DFT results

r2SCAN gives TiAl (space group P2/m) a V/N of 16.1 Å3/atom.
PBEsol predicts that BeZnS2 (space group P3m1) (+3% uniaxial strain along [0001]) has a V/N of 17.0 Å3/atom.